Computed values

InBAsSb [P4/mmm] by PET-MAD-S 1.6 (machine-learned potential) -> elastic constant C44 10.53 GPa, Poisson's ratio (Hill average) 0.327, longitudinal speed of sound in a polycrystal 4.208 km/s, transverse speed of sound in a polycrystal 2.133 km/s, elastic Debye temperature 258.9 K
cinnabar-type mercury(II) oxide by rev-vdW-DF2 -> hole mass (harmonic mean over directions) 1.658 m_e
Ga4AlP3As2 [Imm2] by DFT-PBEsol -> energy of formation -0.4 eV per atom
calcium orthovanadate [C2/m] by DFT-PBEsol -> mean electron mass 1.92 electron masses
BaPt3B [P4mm] by TM -> density of states within about 0.2 eV of the Fermi level 0.452 states/eV per atom
CaAg6Ge2 [P4/mmm], biaxially strained by -1% in the (001) plane by hybrid DFT (HSE06) -> volume 19 Å³ per atom
SnInSbTe4, two-dimensional crystal by vdW-DF-cx (remark: doubtful) -> electron affinity 4.9 eV
C8H6Cl4 [P-1], in the C8H6Br4 lattice by rVV10 (remark: doubtful) -> hole mass (harmonic mean over directions) 4.000 m_e
Nb4Li3 [P6/mmm] by DFT (r2SCAN) -> energy of formation 0.4 eV per atom
Sc2GeO4 [Fd-3m] by DFT (r2SCAN) (remark: doubtful: the cell is unstable against strain in DFT) -> elastic constant C11 194.8 GPa, elastic constant C12 115.7 GPa, elastic constant C44 -14.44 GPa
Ba3As2S8 [P-3m1], -0.75% biaxial strain in the (0001) plane by DFT (LDA) -> hole mass (harmonic mean over directions) 0.696 m_e
Pb2CdS2Se [Imm2], [001]–[100] shear strain: +1.5% by hybrid DFT (HSE06) -> mean electron mass 0.19 electron masses